DFT results

Within r2SCAN molecular dynamics, the recoil ejection of SiHCl2 from the surface of (110)-oriented Si slab with one Si-H bond per top atom, to which 1.6 HCl per nm² is then added (4.212 eV center-of-mass recoil of SiHCl2 along the outward normal, with its Si atom 1.09 Å below the highest atom and 1 Si-Si bond to the substrate, cell area 1.25 nm², T = 0 K, one trajectory) is found to have a sphere-integrated magnetic moment on the SiHCl2 fragment after 18.39 fs of 0.00 μ_B, a sphere-integrated magnetic moment on the SiHCl2 fragment after 40.39 fs of 0.00 μ_B, a sphere-integrated magnetic moment on the SiHCl2 fragment after 64.59 fs of 0.00 μ_B, a sphere-integrated magnetic moment on the SiHCl2 fragment after 97.59 fs of 0.00 μ_B and a sphere-integrated magnetic moment on the SiHCl2 fragment after 156.99 fs of 0.43 μ_B.